| crystal | space group | method | formation enthalpy [eV/atom] |
|---|---|---|---|
| La₂FeO₅ | P2₁/m, no. 11 | r²SCAN+U | -2.87 |
| Sr₃CdO₄ | Pm3̄m, no. 221 | DFT-r2SCAN | -2.51 |